HSE06 on r2SCAN geometries gives an In atom (neighbours O at 2.11, 2.12, 2.14, 2.17 and 2.18 Å; nearest metal Zn at 3.02 Å; 3.35 Å from the defect) at interstitial H (charge 0; as H on metal; nearest metals Zn at 1.7 Å, Zn at 2.3 Å, Zn at 2.9 Å, Ga at 3.1 Å and In at 3.4 Å) in underdense amorphous InGaZnO4 of density 5.24 g/cm³ (remark: a learned potential made the glass; this form is never the stable one in HSE06) a local s spin magnetization inside the PAW sphere of -0.001 electrons, a l = 1 projected spin population in the atom's PAW augmentation sphere of -0.001 electrons and a spin-up minus spin-down d occupation in the atom's PAW sphere of 0.000 electrons.